Computed values

* AgCuMnF6 (silver copper manganese fluoride) (P4_2nm): r2SCAN+U V/N 12.8 Å³ per atom